* single interstitial Pt atom in a-InGaZnO₄, in charge state +3, EF = (E_VBM + E_CBM)/2, averaged over the most favourable site per cell: DD-PBE0 on r2SCAN geometries (remark: not checked against measurements; a learned potential made the glass) solution energy referenced to the isolated Pt atom -4.75 eV
* RuTi (space group #221), V_Ru–O complex, O neighboring 1 Ru and 4 Ti, vacancy creation included, reference states: O₂(g) for added O, elemental ruthenium for removed Ru: PBEsol on rescaled r2SCAN geometries (remark: not checked against measurements) solution energy E_sol excluding zero-point energy -1.37 eV, solution energy including r2SCAN zero-point energy -1.33 eV
* IrO₂ (space group #136), platinum-on-oxygen substitution, rich limits from the elemental reference phases or the onset of spontaneous vacancy formation, neglecting secondary compound phases: RPBE on r2SCAN geometries (remark: not checked against measurements) heat of solution of bulk platinum at the Ir-rich limit 5.05 eV, heat of solution of bulk platinum at the O-rich limit 5.96 eV
* single interstitial Ni atom in a-Zr₂Al₂O₇, in charge state +3, EF = (E_VBM + E_CBM)/2, averaged over the most favourable site per cell: r2SCAN+rVV10 on r2SCAN geometries (remark: not checked against measurements; a learned potential made the glass) solution energy with respect to elemental bulk Ni 2.28 eV, solution energy referenced to the isolated Ni atom -2.56 eV
* single interstitial Rh atom in a-GeO₂, in charge state +2, EF = (E_VBM + E_CBM)/2, averaged over the most favourable site per cell: DFT-r2SCAN (remark: not checked against measurements; a learned potential made the glass) solution energy with respect to elemental bulk Rh 2.31 eV, solution energy referenced to the isolated Rh atom -3.10 eV
* an extra Ir atom in hydrogenated amorphous carbon (a-C:H) with 36% H, charge -1, Fermi level at mid-gap, mean over cells' lowest sites: DFT-r2SCAN (remark: not checked against measurements; the glass is a bond-switching model; charge or spin leaves the guest in some cells) solution energy with respect to elemental bulk Ir 2.25 eV, solution energy referenced to the isolated Ir atom -4.85 eV
* an extra Co atom in amorphous TeO2, charge 0, mean over cells' lowest sites: DFT-r2SCAN (remark: not checked against measurements; a learned potential made the glass) solution energy with respect to elemental bulk Co -0.09 eV, solution energy referenced to the isolated Co atom -4.71 eV
* NiSi₂ (space group #225), aluminum-on-nickel substitution, rich limits from the elemental reference phases or the onset of spontaneous vacancy formation, neglecting secondary compound phases: optB86b-vdW on r2SCAN geometries (remark: not checked against measurements) heat of solution of bulk aluminum at the Ni-rich limit 2.65 eV, heat of solution of bulk aluminum at the Si-rich limit 1.67 eV
* RhAl (space group #221), tin-on-aluminum substitution: DFT-r2SCAN (remark: not checked against measurements) heat of solution of tin (references: bulk Sn and bulk Al) 2.35 eV
* TaN (space group P-62m), Os on N's site, rich limits set by the pure elements or spontaneous vacancies, ignoring other compounds: RPBE on r2SCAN geometries (remark: not checked against measurements; may not be converged with the cell's size) heat of solution of bulk osmium at the Ta-rich limit 5.83 eV, heat of solution of bulk osmium at the N-rich limit 7.80 eV
* amorphous Ta₃N₅ network, one triplet O2 molecule, min.-energy site, 1 cell, d(center–nearest atom) = 2.7 Å in pristine glass, min. contact d(O···N) = 2.73 Å: r2SCAN on r2SCAN+rVV10 geometries (remark: not checked against measurements; a learned potential made the glass; the search can miss sites where the gas takes an electron or reacts; for the intact gas, which may also react with the glass) binding energy of the dissolved species in the host (free gas as zero, negative if bound) 0.12 eV
* Ta₄N₅ (space group #87), indium-on-tantalum substitution: RPBE on r2SCAN geometries (remark: not checked against measurements) heat of solution of indium (references: bulk In and bulk Ta) 4.55 eV
* amorphous Y₂Si₂O₇ network, one H2 molecule, min.-energy site, 1 cell, d(center–nearest atom) = 2.57 Å in pristine glass, min. contact d(H···O) = 2.24 Å: PBE0-D3(BJ) on r2SCAN+rVV10 geometries (remark: not checked against measurements; a learned potential made the glass) binding energy of the dissolved species in the host (free gas as zero, negative if bound) -0.11 eV
* Pd (space group #225), iodine interstitial, minimum-energy configuration, I uptake from I2 gas: RPBE on rescaled r2SCAN geometries (remark: not checked against measurements; run without spin, though r2SCAN would give the crystal moments; the small cell strains the interstitial, raising its energy) solution energy E_sol excluding zero-point energy 4.13 eV, solution energy including r2SCAN zero-point energy 4.16 eV
* ZrB₂ (space group #191), chlorine interstitial, most stable position, Cl coordination: 2 B, Cl source: Cl₂(g): r2SCAN+rVV10 on rescaled r2SCAN geometries (remark: not checked against measurements) solution energy E_sol excluding zero-point energy 10.89 eV, solution energy including r2SCAN zero-point energy 10.97 eV
* VN (space group P-6m2), Ga on N's site: DFT-r2SCAN (remark: not checked against measurements) Ga impurity formation energy, referenced to bulk Ga and N₂ 9.09 eV